Computed values

At the r²SCAN on HSE06 geometries level, B on the Si site next to N on the O site (BSi–NO) in sinoite (Si$_{2}$N$_{2}$O) (charge 0, spin 1, about C1 symmetry) (remark: such values missed their lab check; not corrected for spin contamination) shows an electron spin dipole-dipole part of the fine-structure parameter D of 39764 MHz and a spin-spin ZFS parameter abs(E$_{SS}$) of 259 MHz. At the HSE level, a Na substitutional (NaC) in cubic diamond (C) (charge -1, spin 1, about C2v symmetry) (remark: such values missed their lab check; not corrected for spin contamination) shows an electron spin dipole-dipole part of the fine-structure parameter D of -3133 MHz and a spin-spin ZFS parameter abs(E$_{SS}$) of 836 MHz. According to PBEsol on HSE06 geometries, N on the O site next to N on the O site (NO–NO) in rutile SnO$_{2}$ (charge +2, spin 1, about C1 symmetry) (remark: such values missed their lab check; not corrected for spin contamination) has an electron spin dipole-dipole part of the fine-structure parameter D of 13817 MHz and a spin-spin ZFS parameter abs(E$_{SS}$) of 183 MHz. According to DD-PBE0 on HSE06 geometries, Hg on Si's site in 4H-SiC (P63mc) (4H polytype, charge 0, spin 1, on the hexagonal site of Si, about Cs symmetry) (remark: such values missed their lab check; not corrected for spin contamination) has an electron spin dipole-dipole part of the fine-structure parameter D of 1745 MHz and a spin-spin ZFS parameter abs(E$_{SS}$) of 0.00 MHz.